DFT results

Compound; Space group; Functional; Result
BaSrZrSnO₆; F4̄3m; DD-r²SCANH with spin-orbit coupling; computed energy band gap 7.31 eV
Sr₂AuTaO₆; P2₁/m; r²SCAN; atomic volume 14.2 Å³ per atom